Formula; Symmetry; System; Method; Energy difference ΔE with respect to the unstrained lattice [meV/atom]; avg. in-plane stress (+ = tension) [GPa]
Mo₂S₂SeTe; Cm, No. 8; -2% biaxial strain in the (100) plane; rVV10; 10.83; -4.251
AgF; P6₃/mmc, No. 194; +2.4% biaxial strain in the (0001) plane; MS-B86bl; 0.976; 0.653